Simulation summary

Q: What does rev-vdW-DF2 give for monoclinic SnGe3Se4 (No. 6) ((001) in-plane biaxial strain of +1.5%, no out-of-plane cell relaxation)?
A: The hole effective mass (harmonic mean over directions) is 0.522 m₀, the strain energy is 2.857 meV atom⁻¹ and the mean in-plane stress σ_∥ (positive = tensile) is 1.281 GPa.

Q: What does PBEsol give for monoclinic AlGa7P3As5 (No. 6) ((001)-plane biaxial strain: -1%)?
A: The hole effective mass (harmonic mean over directions) is 0.155 m₀, the strain energy is 2.556 meV atom⁻¹ and the mean in-plane stress σ_∥ (positive = tensile) is -1.795 GPa.

Q: What does r2SCAN give for pyrite platinum diphosphide ((001)-plane biaxial strain: -1.5%)?
A: The hole effective mass (harmonic mean over directions) is 0.232 m₀, the strain energy is 11.22 meV atom⁻¹ and the mean in-plane stress σ_∥ (positive = tensile) is -7.802 GPa.

Q: What does r²SCAN+rVV10 give for tetragonal HfAl2PbO6 (No. 123) (remark: doubtful)?
A: The hole effective mass (harmonic mean over directions) is 0.474 m₀.

Task: estimate the PBEsol result for Cs2SnGeBr6 (P4/m) (+0.8% biaxial strain in the (100) plane) (remark: doubtful: the gap is so narrow that the bands may be inverted).
Answer: hole effective mass (harmonic mean over directions) 0.036 m₀

Task: estimate the PBEsol result for MgCd4S5 (I-4).
Answer: hole effective mass (harmonic mean over directions) 0.368 m₀

Q: What does LDA give for monoclinic GaB2N2As (No. 8) ((001)-plane biaxial strain: +1.2%) (remark: doubtful)?
A: The hole effective mass (harmonic mean over directions) is 0.310 m₀.

Task: estimate the PBE+D4 result for trigonal AlGa2InSe4 (No. 156) ((0001)-plane biaxial strain: +1%).
Answer: hole effective mass (harmonic mean over directions) 0.231 m₀

Q: What does LAK give for rhombohedral hafnium orthosilicate (No. 166)?
A: The hole effective mass (harmonic mean over directions) is 0.980 m₀.

Task: estimate the PBEsol result for SnSi2O6 (C2) (-0.8% biaxial strain in the (001) plane) (remark: doubtful).
Answer: hole effective mass (harmonic mean over directions) 3.175 m₀

Q: What does PBE give for rhombohedral lithium bismuthate (No. 148)?
A: The hole effective mass (harmonic mean over directions) is 3.256 m₀, the elastic modulus C11 is 154.0 GPa, the elastic modulus C12 is 71.34 GPa, the elastic modulus C13 is 11.77 GPa and the elastic modulus C33 is 69.09 GPa.

Task: estimate the PBE result for tetragonal BST 50/50 (No. 123) (ε_[110] = +1%, uniaxial) (remark: doubtful).
Answer: hole effective mass (harmonic mean over directions) 1.193 m₀

Task: estimate the PBEsol result for tetragonal TiSnBa2O6 (No. 99) (remark: doubtful).
Answer: hole effective mass (harmonic mean over directions) 1.108 m₀

Q: What does PBE give for rhombohedral Al2GaInO6 (No. 146) ((10-10)-plane biaxial strain: -3%) (remark: doubtful)?
A: The hole effective mass (harmonic mean over directions) is 1.706 m₀.

Q: What does LAK give for monoclinic AsB3O6 (No. 5)?
A: The hole effective mass (harmonic mean over directions) is 3.205 m₀.

Q: What does r2SCAN give for a freestanding sheet of Ga4Se3Te3 (in the unit cell of Sb4Se3Te3) (remark: doubtful: a control may not isolate what it is meant to, or may not be quite as described)?
A: The hole effective mass (harmonic mean over directions) is 0.451 m₀.